DFT results

Task: estimate the r2SCAN+rVV10 result for Ca$_{2}$Pt$_{2}$Al [Immm] (remark: doubtful: it includes the strain energy of another functional's geometry).
Answer: E$_{form}$ -1.04 eV per atom

Task: estimate the DFT-LDA result for GaS [P6$_{3}$/mmc] (started as NiAs type).
Answer: ⟨v$_{F}$⟩ 7.505 10⁵ m/s

Task: estimate the HSE06+D3(BJ) result for ReF$_{6}$ [R-3] (at 1 GPa).
Answer: largest local spin magnetic moment μ$_{spin}$ 0.533 μ_B

Q: What does r2SCAN meta-GGA give for Hf3Co4Ge4 [Immm]?
A: The incompressibility is 184 GPa.

Q: What does r2SCAN+rVV10 give for PbAs$_{4}$Se$_{7}$ [P-3m1]?
A: The electron effective mass m* is 0.17 m_0.

Task: estimate the SCAN+rVV10 result for CdGd$_{3}$O [R-3m].
Answer: DOS near E$_{F}$ (about ±0.4 eV) 0.638 states/eV per atom and largest local spin magnetic moment μ$_{spin}$ 7.056 μ_B

Task: estimate the OFR2 result for SnB$_{2}$VO$_{6}$ [R-3] (-1.6% uniaxial strain along [0001]).
Answer: largest local spin magnetic moment μ$_{spin}$ 0.999 μ_B

Q: What does r2SCAN meta-GGA give for CuPtPd$_{4}$Au$_{2}$ [I4/mmm]?
A: The volume is 15.2 Å3/atom.

Q: What does HSE06 hybrid DFT give for Hf2NiAl3 [R-3m]?
A: The incompressibility is 137 GPa.

Task: estimate the DFT-LDA result for LaCoIr [Imma] (at 20 GPa).
Answer: volume 15.1 Å3/atom

Q: What does HSE06 hybrid DFT give for Pb$_{3}$C [Cmme]?
A: The volume is 25.9 Å3/atom.

Task: estimate the SCAN result for SiGeS$_{4}$ [I-4].
Answer: harmonic average of the effective mass of holes over crystal directions 1.246 m_0

Q: What does optB88-vdW give for Zr$_{2}$PtPdGa$_{2}$ [P-6m2]?
A: The DOS near E$_{F}$ (about ±0.2 eV) is 0.570 states/eV per atom.

Q: What does r2SCAN meta-GGA give for LuGaB$_{2}$O$_{6}$ [R-3] (+3% biaxial strain in the (0001) plane)?
A: The out-of-plane strain ε$_{⊥}$ for the (0001) orientation is -2.891 %.

Q: What does DFT (PBEsol) give for Ag$_{2}$HgSiSeTe$_{3}$ [Cm]?
A: The a is 8.758 Å, the b lattice parameter is 8.760 Å, the unit-cell edge length c is 7.427 Å, the ρ is 6.473 g/cm³, the mean NN distance is 2.526 Å and the conventional unit cell angle β is 125.3 degrees.

Q: What does HSE06 hybrid DFT give for PbSiAs2 [I-42d] (on the lattice of CdSiAs2)?
A: The DOS near E$_{F}$ (about ±0.2 eV) is 0.172 states/eV per atom.

Task: estimate the evGW@r2SCAN result for Mg$_{3}$HgZn$_{2}$S$_{6}$ [P1] (P1 order with 50% unlike pairs).
Answer: calculated bandgap 3.89 eV

Q: What does PET-OMAD-S (machine-learned potential) give for KLiTlAs [R3m]?
A: The E$_{form}$ is -0.40 eV per atom.

Task: estimate the HSE06 hybrid DFT result for Mn5Fe2Ni7 [P4/mmm].
Answer: E$_{form}$ -0.34 eV per atom

Q: What does DFT (PBEsol) give for BePbSn$_{2}$As$_{4}$ [I-4]?
A: The DOS near E$_{F}$ (about ±0.2 eV) is 0.510 states/eV per atom.

Q: What does DFT (PBEsol) give for GeSiCSn [Pmm2]?
A: The DOS near E$_{F}$ (about ±0.2 eV) is 0.169 states/eV per atom.

Task: estimate the PET-OMAD-S (machine-learned potential) result for Y$_{2}$GaAlN$_{4}$ [C2/m] (-0.5% uniaxial strain along [010]).
Answer: energy relative to the unstrained structure 0.130 meV per atom and uniaxial tensile stress (negative in compression) -0.711 GPa

Q: What does HSE06 hybrid DFT give for Na5HF4 [C2/m] (+0.5% biaxial strain in the (010) plane)?
A: The maximum first-shell bond length around sodium is 2.362 Å and the out-of-plane strain ε$_{⊥}$ for the (010) orientation is -0.297 %.

Task: estimate the PET-OMat-S (machine-learned potential) result for Ru$_{2}$NiAl$_{2}$ [I4mm] (+2.4% uniaxial strain along [001]).
Answer: volume 13.1 Å3/atom